Calculated properties

## pyrite-type zinc peroxide
HSE06 hybrid DFT results
a-axis lattice constant: 4.885 Å
expt.: a = 4.871 Å (cubic, X-ray diffraction)

## monoclinic Sc3Hf2ZrN6 in C2/m, No. 12, (010)-oriented surface, 9.5 Å thick
HSEsol results
remark: doubtful: it includes the strain energy of another functional's geometry
γ_surf: 3.41 J/m2

## monoclinic ordered InTe0.5Se0.5 in Cm, No. 8, isolated sheet, 1 ML
DFT-LDA results
conduction-band effective mass: 0.31 m_e

## trigonal PdAg5Sn2 in P3m1, No. 156, neutral Sn vacancy defect (Vac_Sn) (next to 3 Ag, 3 Pd and 6 Sn), 32-atom supercell, referenced to the pure elements
DFT (PBEsol) results
ΔEf: 0.55 eV